Ni4Au2Si7, (001) film, about 8 Å thick, with Pt for the outermost Ni by DFT-LDA → work function 5.32 eV
AuZn2Ga (P4/mmm), (110) facet, 9.8 Å film by r2SCAN meta-GGA → work function 4.35 eV
Sr2PdAg, (110)-cut slab, about 13 Å thick, with Cu for the outermost Ag by DFT-LDA → work function 1.77 eV
NiAgCu2 (I4/mmm), (100) facet, 9.3 Å film by HSE06 hybrid DFT → work function 4.47 eV